DFT results

crystal, system, functional, remark, result
gas-phase reaction ZnH(OEt) → Zn + EtOH, -, CCSD(T)//PBE0-D3(BJ), not checked against measurements, one-step enthalpic barrier at 298 K 255.3 kJ/mol
the gas-phase reaction MoOCl4 + SiCl(OSiH3)3 → Mo(OSi(OSiH3)3)Cl5, second reactant: a molecular model of a chloride; surface modeled: silica, r2SCAN-D4//ωB97X-D3(BJ), not checked against measurements, "enthalpy of activation at 298 K (singlet pathway, from separated reactants) 97.7 kJ/mol"
gas-phase reaction Sn(iPr)(NMe2)3 + H2O → Sn(NMe2)3(OH) + C3H8, -, r2SCAN-D4//PBE0-D3(BJ), not checked against measurements; the barrier from the reactants' complex may be much higher, "ΔH‡ (298 K), one step, relative to separated reactants 114.8 kJ/mol"
gas-phase reaction NH3 + cyclo[OSiH2OSiH2OSiH2] → NH2SiH2OSiH2OSiH2OH, second reactant: a molecular model of a siloxane ring of three Si; surface modeled: silica, PBE0-D3(BJ)//ωB97X-D3(BJ), not checked against measurements, "enthalpy of activation at 298 K (singlet pathway, from separated reactants) 102.8 kJ/mol"